* (010) As1 P1 Ta2 surface [Imm2, orthorhombic], 5.1 Å film: DFT-PBE density of states within about 0.2 eV of the Fermi level 0.808 states/eV per atom
* C1 Ca6 O2 Si1 [Fm-3m, cubic]: DFT (LDA) volume 18.5 Å³/atom
* InBiSb2Te6, sheet: DFT-PBEsol mean in-plane Young's modulus of the sheet 49.47 N/m, energy of mixing from BiSbTe3 and InSbTe3 as such sheets 4.083 meV/atom
* Mo3WSi8 [Immm]: DFT-PBE density of states within about 0.4 eV of the Fermi level 0.118 states/eV per atom
* W3Mo4 [C2/m], (001) surface, 15.7 Å film: DFT-PBE density of states within about 0.2 eV of the Fermi level 0.736 states/eV per atom
* Co3 Ni2 Ru1 [P3m1, trigonal]: PET-OMat-S (machine-learned potential) bulk modulus 195 GPa
* (11-20) wurtzite AlAs surface [P6_3mc, hexagonal], 10.0 Å film: DFT-PBEsol ionization energy 5.47 eV; vs experiment: AlAs (F-43m): ionisation energy 6 eV
* Hf2 S1 Se3 Si4 Zr2 [Cm, monoclinic], Ni replacing Si (NiSi), 1 in 16: PET-OMat-S (machine-learned potential) substitution energy 0.59 eV